First-principles data

CCCH₂CH₂CH(O)CO(ads) → CCCH₂CH₂CHO(ads) + CO(ads) on Ir(100) by harmonic transition-state theory on RPBE//rev-vdW-DF2 → 200 °C forward rate constant, log10(k/s⁻¹) 8.5, 300 °C forward rate constant, log10(k/s⁻¹) 9.5, 400 °C forward rate constant, log10(k/s⁻¹) 10.2, log10(k_rev/s⁻¹) at 300 °C, per site at unit coverages -3.0
clean Cu(110) surface, band of the symmetric Cu-O stretch of O bonded to two Cu and Mo (one mode per cell) at the reacting site after the step MoO2Cl2 → MoO2Cl* + Cl*, cell area 1.1 nm² by PBEsol (remark: such values missed their lab check in r2SCAN+rVV10; the product may have lower forms) → harmonic vibrational frequency 311 cm⁻¹
the reaction CH3CH2CH* → CH3CH2C* + H* on Rh(100) by rev-vdW-DF2 (remark: this method missed its lab check) → transition-state energy relative to the adsorbed reactant 0.06 eV
amorphous Ga-Zn-O with Ga:Zn = 1:2, Ga atom (bonded to 4 O; 2.45 Å from the defect) at an O vacancy holding two H (charge +2; as one H on metal and a hydroxyl; the missing O was bonded to 4 Zn; nearest metals Zn at 1.8 Å, Zn at 1.9 Å, Zn at 2.1 Å, Zn at 2.4 Å and Zn at 3.4 Å) by r2SCAN (remark: not checked against measurements; a learned potential made the glass; without the cell's charged background, about 0.2 eV higher per unit of positive charge; with the core hole its sign may differ) → initial-state contribution to the Ga 1s binding energy shift from the average over Ga atoms in the defect-free film -0.08 eV, initial-state Ga 1s core-level binding energy shift relative to the same atom in the defect-free structure 0.30 eV
six-coordinated surface site of ScF₃(100), reaction Sc(NMe2)2* + F* → Sc vacancy + ScF(NMe2)2(g) at a top Sc atom (originally bonded to 6 F), 1.62 nm² surface cell by r2SCAN+rVV10 (remark: not checked against measurements; a state may be metastable; includes a rearrangement of the surface; the vacancy's form may be peculiar to r2SCAN+rVV10) → desorption energy of the volatile etch product 4.73 eV
orthorhombic hafnium disilicide [Cmcm, orthorhombic], mode I cleavage on (110), C49 (axes c < a < b), 0.70 Å gap between the separated planes, Si outermost on each side by r2SCAN (remark: r2SCAN probably overstates the clean faces' magnetism) → cohesive stress at a rigid separation of 0.15 Å 13.6 GPa, cohesive stress at a rigid separation of 0.3 Å 21.7 GPa, cohesive stress at a rigid separation of 0.45 Å 25.5 GPa, cohesive stress at a rigid separation of 0.6 Å 26.3 GPa, cohesive stress at a rigid separation of 0.8 Å 24.7 GPa, cohesive stress at a rigid separation of 1.05 Å 21.3 GPa
gaseous SeCl(SH), name: chloro(sulfanyl)selenium by binary-encounter-Bethe (BEB) theory on Hartree-Fock orbitals with an ωB97M-V threshold (remark: this method missed its lab check) → total electron-impact ionization cross section at the peak 11.0 Å²
one Cs atom on free-standing monolayer 1H-MoS₂ with O substituting both S atoms of one column by rev-vdW-DF2 on r2SCAN+rVV10 geometries (remark: the same calculation in r2SCAN+rVV10 missed its lab check) → E_sheet + E_free atom − E_sheet+atom at the most stable site 2.31 eV, transition-state energy for penetration relative to the free atom 9.91 eV, most favourable site energy, adatom on the perfect sheet taken as zero -0.47 eV, energy difference between the penetration transition state and an adatom on the pristine sheet, positive if the transition state is higher 11.75 eV
monoclinic zirconium(IV) oxide [P2₁/c, monoclinic], defect pair of a Sc-for-Zr substitution and an Al-for-Zr substitution, charge -1, spin 1/2, about C1 symmetry, nucleus: Zr with 7 O at 2.06 to 2.31 Å, 4.01 Å from the atom with the most spin by HSE06 (remark: this charge is never the stable one; the isotropic part is numerically unsure by about 3 MHz; the isotropic part lacks core polarization) → isotropic hyperfine parameter a for zirconium-91 -0.54 MHz
oxygen vacancy (V_O) close to the interface between amorphous SiO₂ and amorphous InGaZnO₄ (model 2), within non-crystalline InGaZnO₄, 0.5 Å from interface no. 1 by TASK (remark: one site in one model; one charge is only metastable; the glass itself may hold the carrier; includes a wider rearrangement of the stack; the carrier is trapped on other atoms nearby; the same calculation in HSE06 missed its lab check) → 0/-1 CTL referenced to the VBM of amorphous InGaZnO₄ 2.71 eV
interstitial C near the interface of SiO2 on 4H-SiC(1-100), 1.0 Å into the amorphous SiO2 from interface 1, bonded to 1 C + 1 O at charge +2, bonded to 1 O at charge -2 by HSE06 (remark: one site in one model; includes a wider rearrangement of the stack; its rebonding leaves an atom further out short of a bond; this method missed its lab check) → ε(+1/0) − E_VBM, 4H-SiC 1.50 eV, +1/0 charge-transition level with respect to the 4H-SiC CBM, positive below it 1.63 eV, +1/0 CTL referenced to the VBM of amorphous SiO₂ 3.68 eV, thermodynamic transition level (+1/0), energy below the conduction band minimum of amorphous SiO₂ 3.79 eV, ε(0/-1) − E_VBM, 4H-SiC 2.77 eV, 0/-1 charge-transition level with respect to the 4H-SiC CBM, positive below it 0.36 eV
amorphous mixed oxide of indium, gallium and zinc in the atomic proportions 3:1:2, O atom (of a hydroxyl; neighbours Zn at 2.08 Å (which has 5 O), In at 2.16 Å (6 O); H at 0.976 Å; 0.98 Å from the defect) at interstitial H (charge +1; as a hydroxyl; nearest metals In at 2.4 Å, In at 2.4 Å, Ga at 2.4 Å, Zn at 2.6 Å and Zn at 3.2 Å) by LAK with a full core hole on r2SCAN geometries (remark: such values missed their lab check; a learned potential made the glass) → shift in the O K-edge absorption threshold with respect to the same atom without the defect 2.22 eV, shift of the intensity-weighted mean energy of the O K-edge absorption vs. the same atom with the defect absent 0.69 eV
CH₃O on acac-precovered Mo(110) (2.3 acac/nm²), 1.75 nm² cell, acac: acetylacetonate by rev-vdW-DF2 (remark: this method missed its lab check on clean surfaces; the layer has a lower arrangement that the search missed) → formation energy taking CH₄(g), H₂O(g) and H₂(g) as reference states -0.33 eV
Hf₀.₇₅Zr₀.₂₅O₂:Ga (Pca2₁, 6.25% cation-site substitution, 1.56% of O sites vacant for charge balance), zero external stress, single Hf₂₃Zr₇Ga₂O₆₃ SQS cell, concerted ferroelectric switching via tetragonal geometry by r2SCAN+rVV10 (remark: this method missed its lab check; the tetragonal structure is distorted; real films switch at far lower fields) → Ec (intrinsic, max. path slope, forward) 10.0 MV/cm, intrinsic switching field from the maximum slope of the energy path, backward 7.2 MV/cm
Ir(111)/w-Ga₀.₆₇Sc₀.₃₃N(0001)/Ir(111) capacitor in short circuit, 8 cation layers, chemically ordered alloy with zigzag chains of the minority cation, face-centered cubic Ir strained to fit the film, sharp single-domain model, interface from which the polarization points away by r2SCAN+rVV10 (remark: not checked against measurements) → interfacial Sc–Ir contact density (Sc in the film, Ir in the electrode) 14.1 per nm², minimum d(Sc–Ir) across the interface (film Sc, electrode Ir) 2.73 Å, mean contact distance between the film's scandium and the electrode's iridium atoms 3.21 Å
clean 2×2 adatom–rest-atom reconstructed Si(111), etch step CHF3(g) → CF2 (on 2 Si) + F (on 1 Si) + H (on 1 Si), with the surface's Si-Si parted (CHF3 breaking its C-F bond), 1.54 nm² surface cell by rev-vdW-DF2//r2SCAN+rVV10 (remark: not checked against measurements) → activation energy Ea, referenced to the adsorbed state 0.95 eV, ETS − E_separated reactants 0.70 eV, reverse activation energy 3.38 eV, highest overall barrier between any state and a later state on the energy profile 0.95 eV
zincite (zinc monoxide), C-for-O substitution, μ_tot(q = 0) = 2 μB, μ_tot(q = -1) = 1 μB by HISS (remark: this method missed its lab check) → charge-state transition level (-/0) referenced to the VBM 2.82 eV, charge-state transition level (-/0) under the CBM 0.64 eV
HI adsorbed on the (0001) surface of ruthenium precovered with 2.9 tmm per nm², 1.02 nm² cell, tmm: trimethylenemethane by RPBE//rev-vdW-DF2 (remark: the same calculation in rev-vdW-DF2 missed its lab check on clean surfaces; an adsorbed state may be short-lived; it binds differently on the clean surface) → change in E_ads with respect to the pristine surface (positive = less strongly bound) 0.25 eV
cubic yttrium sesquioxide [Ia-3, cubic], defect pair of a missing O atom and a Ca-for-Y substitution, charge -1, on the Y site with 6 O at 2.28 Å, atom: O with 3 Y at 2.21 to 2.30 Å and 1 Ca at 2.37 Å, 2.4 Å from the defect by HSE06 ΔSCF on r2SCAN geometries (remark: such values missed their lab check) → ΔBE(O 1s) vs. defect-free bulk -0.65 eV
GaF₃(01-12) (5-fold-coordinated site), reaction Ga* + F* + Hdmae(g) → Ga(dmae)* + HF(g) (dmae = 2-dimethylaminoethoxide) at a top Ga atom (originally bonded to 5 F), 2.01 nm² surface cell by r2SCAN+rVV10 (remark: not checked against measurements) → energy of reaction for ligand uptake -1.55 eV
amorphous Ga-Zn-O with Ga:Zn = 1:5, Zn atom (bonded to 3 O and 1 H; to 4 O without the defect; 1.76 Å from the defect) at an O vacancy holding one H (charge +1; as H on metal; the missing O was bonded to 1 Ga and 3 Zn; nearest metals Ga at 1.8 Å, Zn at 2.1 Å, Zn at 2.6 Å, Zn at 2.8 Å and Ga at 3.2 Å) by r2SCAN (remark: such values missed their lab check; a learned potential made the glass) → zinc-67 quadrupolar coupling C_Q 24.3 MHz, quadrupolar asymmetry parameter ηQ 0.17
diffusion of C along the Cu(111)–α-quartz SiO₂(0001) coincidence boundary, SiO₂ being O-terminated, 4:1 coincidence cell, rotation angle 0°, SiO₂ strained by 2.8% and 2.8% by r2SCAN (remark: this method missed its lab check; an idealized interface) → ΔE_seg (reference: most stable solute site in bulk Cu, negative = segregation favored) -0.64 eV
*Zr(CH₃)I₃ + *H → *ZrI₃ + *CH₄ on ZrAl₃(110) (D0₂₃, Al-terminated) by harmonic transition-state theory on optB88-vdW//rev-vdW-DF2 (remark: the same calculation in rev-vdW-DF2 missed its lab check on barriers) → log10 of the forward rate constant in s⁻¹ at 200 °C, per site at unit coverages 3.4, log10 of the forward rate constant in s⁻¹ at 300 °C, per site at unit coverages 5.2, log10 of the forward rate constant in s⁻¹ at 400 °C, per site at unit coverages 6.4, log10(k_rev/s⁻¹) at 300 °C, per site at unit coverages 3.9
amorphous Ga-Zn-O with Ga:Zn = 2:1, O atom (bonded to 2 Ga and 1 Zn; 2.49 Å from the defect) at interstitial H (charge -1; as H on metal; nearest metals Ga at 1.6 Å, Zn at 2.1 Å, Zn at 2.8 Å, Ga at 2.9 Å and Zn at 3.5 Å) by HSE06 on r2SCAN geometries (remark: such values missed their lab check; a learned potential made the glass; usually not the lowest form at this charge; includes a lasting rearrangement of the glass) → C_Q(¹⁷O) 5.25 MHz
o-hafnium(IV) oxide [Pca2₁, orthorhombic], defect pair of a Ti-for-Hf substitution and an Al-for-Hf substitution, charge 0, spin 1/2, about C1 symmetry, nucleus: O with 1 Al at 2.01 Å, 2 Hf at 2.05 to 2.17 Å and 1 O at 2.26 Å, 2.26 Å from the atom with the most spin by HSE06 (remark: a lower, rearranged state exists; the electron may be partly the host's own) → oxygen-17 hyperfine interaction tensor eigenvalue closest to zero -18.8 MHz, intermediate-magnitude principal value of the ¹⁷O hyperfine tensor -19.6 MHz, largest-magnitude principal value of the ¹⁷O hyperfine tensor -134 MHz, core-polarisation term of the isotropic ¹⁷O HFCC 32.3 MHz
otherwise clean GaN(10-10) with one Sc atom in the nearest like top site that isn't bonded to the site, reaction H* + H* → H2(g) (recombinative desorption) at two bonded surface atoms (Ga-H and N-H), 1.32 nm² surface cell by rev-vdW-DF2//r2SCAN+rVV10 (remark: not checked against measurements) → net reaction energy to the desorbed, separated products 1.78 eV, E_rxn, adsorbed final state, no desorption 1.53 eV, E_des of the gaseous product 0.25 eV
zinc-blende AlAs [F-43m], O on As's site, net spin 0 μB at charge +1 and 1 μB at charge 0 by DD-r2SCAN (remark: other motions may carry the capture; such barriers missed their lab check, and real ones can be far lower) → Marcus electron-capture barrier, q = +1 0.07 eV
Si2N2O [Cmc21], Ge on Si's site, charge -2, atom: O with 1 Si at 1.60 Å and 1 Ge at 1.83 Å, 1.8 Å from the defect by r2SCAN ΔSCF (remark: such values missed their lab check; metastable, as the same atoms form a lower defect) → ΔBE(O 1s) vs. defect-free bulk -2.96 eV, initial-state contribution to the O 1s core-level shift relative to the perfect crystal -2.33 eV, screening contribution to the O 1s binding-energy shift with respect to the pristine crystal -0.63 eV
gaseous In(acac), name: (acetylacetonato)indium by binary-encounter-Bethe (BEB) theory on G0W0 levels//ωB97X-D3(BJ) (remark: not checked against measurements) → ionization rate constant Kiz for Maxwellian electrons at Te = 2 eV 7.5e-16 m³/s, ionization rate constant Kiz for Maxwellian electrons at Te = 3 eV 5e-15 m³/s, ionization rate constant Kiz for Maxwellian electrons at Te = 5 eV 2.9e-14 m³/s, ionization rate constant Kiz for Maxwellian electrons at Te = 10 eV 1.4e-13 m³/s
clean GaN(10-10) slab, Si atom (bonded to 3 Cl and Si, and to N of the surface) of intact adsorbed Si2Cl6, surface concentration Γ = 1.01 nm⁻² by PBEsol ΔSCF on r2SCAN+rVV10 geometries (remark: its lab check passed, but had no case like this; partly dissociated, with a bond stretched by over 18%; at best metastable, as a reacted form is lower) → Si 2p3/2 binding energy (referenced to the vacuum level of the adsorbate-free surface, calibrated to one measured line) 107.62 eV
H-covered Ge(111) with one adatom bound to each topmost Ge, etch step (*Ge)SiH2Cl + HF(g) → *GeH + SiH2ClF(g) (HF breaking the last Si-Ge back bond), 1.25 nm² surface cell by r2SCAN+rVV10 → ZPE correction to Ea (adsorbed state → TS) -0.10 eV, vibrational zero-point correction to the saddle-point energy relative to the infinitely separated reactants -0.06 eV, ZPE correction to the reactant adsorption energy 0.05 eV, zero-point correction ΔE_ZPE to the energy of reaction from isolated reactants to isolated products 0.02 eV
TiO₂-terminated tetragonal SrTiO₃ (001), originally clean, after adsorbing 2.5 HF per square nanometre, 1.21 nm² surface cell by r2SCAN+rVV10 (remark: a rebuilt layer, which a real surface needn't reach) → mean atomic charge (Bader) of added F coordinated by 2 Sr and 2 Ti atoms -0.81 e, mean d(F–Sr) for added F coordinated to 2 Sr and 2 Ti 2.536 Å, ⟨d_F–Ti⟩ for added F with 2 Sr and 2 Ti neighbors 2.156 Å